Within BEEF-vdW, Mg$_2$AgAlSe$_4$ [I$\bar{4}$2m] (+1.6% biaxial strain in the (001) plane) is found to have an E(ε) − E(0) of 1.814 meV/atom and an avg. in-plane stress (+ = tension) of 0.683 GPa. karelianite (vanadium sesquioxide) (-2% biaxial strain in the (11-20) plane) was studied in PET-OMat-S (machine-learned potential) (remark: doubtful: it relaxed to a cell whose proportions differ from the given one's by over 8%), where its E(ε) − E(0) equals 7.361 meV/atom and its avg. in-plane stress (+ = tension) equals -5.687 GPa. In$_3$AsS$_3$ [Cm] (+3% uniaxial strain along [001]) was studied in MACE-MPA-0+D3(BJ) (machine-learned potential), where its E(ε) − E(0) equals 3.286 meV/atom and its longitudinal stress in uniaxial tension (+) or compression (−) equals 1.254 GPa. Within DFT-r2SCAN, FrK4Br5 [Immm] (+1.2% uniaxial strain along [010]) is found to have an E(ε) − E(0) of 0.546 meV/atom and a longitudinal stress in uniaxial tension (+) or compression (−) of 0.358 GPa.